Computed values

monoclinic Co$_{2}$Fe$_{3}$ (C2/m), (001) in-plane biaxial strain of -1.2%
functional: HSE06
atomic volume: 12.0 Å^3/atom

YGaO3 (R-3c)
functional: r2SCAN
atomic volume: 11.0 Å^3/atom